Calculations on La in place of Zr paired with a vacancy of O at the 180° domain wall on (100) in polar orthorhombic (Pca21) ZrO2 (with the tetragonal pattern reversed and the polar layers in register, charge +1, defect at (0, 0, 0) and (-0.25, -0.25, 0.25) of the non-polar parent's cell, 3-fold O site, one defect per 51 Å² of wall, wall moving with oxygen crossing the cation plane) with HSE06 on r2SCAN+rVV10 geometries (remark: not checked against measurements) yield an E_b of the pristine domain wall (same wall area) of 0.079 eV.
Calculations on N replacing O at the 180° (21-30) DW in wurtzite-phase ZnO (an IDB* with a kink every 2½ cells, whose step moves those kinks, charge -1, one defect per 89 Å² of wall) with HSE06 on r2SCAN+rVV10 geometries (remark: not checked against measurements) yield an E_b of the pristine domain wall (same wall area) of 0.486 eV.